Ga2Al8P4SbAs5 [C2] by DFT-HSE06 => energy of mixing from GaAl4P2As3 and GaAl4P2Sb3 in the Imm2 structure 8.955 meV/atom
Ga2Al8P4Sb5As [C2] by B3LYP (remark: doubtful: it includes the strain energy of another functional's geometry) => energy of mixing from GaAl4P2As3 and GaAl4P2Sb3 in the Imm2 structure 12.27 meV/atom